Calculated properties

With DFT-r2SCAN, we obtain for NaAlSe2 (I-42d) (+1.6% uniaxial strain along [110], other dimensions held) a hole mass (harmonic mean over directions) of 0.644 m_e, an energy relative to the unstrained cell of 1.045 meV/atom and a uniaxial stress, positive in tension of 0.801 GPa. Calculations on AgCuHgS<sub>4</sub>Zr (I-4) with DFT-PBEsol yield an energy of formation of -0.63 eV per atom. With DFT (LDA), we obtain for Tl2SnCl6 (Fm-3m) (+1.5% biaxial strain in the (001) plane, other dimensions held) an energy relative to the unstrained cell of 2.020 meV/atom and a mean in-plane stress, positive in tension of 0.819 GPa. Calculations on Ge<sub>5</sub>In<sub>2</sub>Sn<sub>3</sub>Sr<sub>4</sub>Zn<sub>6</sub> (Fmm2) ((001) plane strained biaxially by -1.5%) with DFT-r2SCAN (remark: doubtful) yield a density of states within about 0.4 eV of the Fermi level of 0.165 states/eV per atom.